We ran TM on Zr substituting for Sc in Sc2NbSi2 (P4/mbm) (1 in 12) (remark: doubtful: it includes the strain energy of another functional's geometry) and found that its ΔE_sub is -0.55 eV. We ran r²SCAN on the point defect Pd(Au) in AuCu (Pmma) (1/16 substitution) and found that its ΔE_sub is -0.28 eV. We ran HSE on the point defect Ta(V) in alpha-TeVO₄ (1/8 substitution) and found that its ΔE_sub is -1.19 eV. When the point defect Co(Cu) in L12 AuCu₃ (1/24 substitution) is calculated with MACE-MPA-0 (machine-learned potential), the ΔE_sub is 0.77 eV. We ran BEEF-vdW on the point defect Si(Al) (next to 6 Ni and 2 Ru) in RuNi₂Al₃ (P3̄m1) (1/18 substitution) and found that its ΔE_sub is 0.43 eV. We ran PET-OMat-S+D3(BJ) (machine-learned potential) on the point defect Si(Ga) in In₃Ga₂P₂Sb₃ (C2) (1/6 substitution) and found that its ΔE_sub is 0.77 eV. We ran HSE on the point defect Zr(La) in LaNi₄Si (Cmmm) (1/6 substitution) and found that its ΔE_sub is 0.13 eV. When the point defect Ta(Fe) (12-fold site) in Fe₃Al₂Si₃ (P1̄) (1/12 substitution) is calculated with GGA-PBEsol, the ΔE_sub is 3.36 eV. When the point defect Ca(La) in La₄AgGa (P4/mcc) (1/16 substitution) is calculated with PET-MAD-S 1.6 (machine-learned potential) (remark: doubtful: it relaxed to a cell whose proportions differ from the given one's by over 8%), the ΔE_sub is -0.02 eV. When the point defect Sn(Ga) (site 4 of 8) in Ga₈Te₃Se₃S₂ (Cm) (1/16 substitution) is calculated with rVV10, the ΔE_sub is 1.10 eV. When the point defect Cl(Te) (site 3 of 3) in Mo₄S₂Se₃Te₃ (P1) (1/6 substitution) is calculated with HSE06+D3(BJ) (remark: doubtful: a missing or small moment may come from starting with too little spin, or none), the ΔE_sub is 0.47 eV. We ran GGA-PBEsol on the point defect Y(Cr) in Cr₂GaC MAX phase (1/16 substitution) (remark: doubtful) and found that its ΔE_sub is 1.18 eV.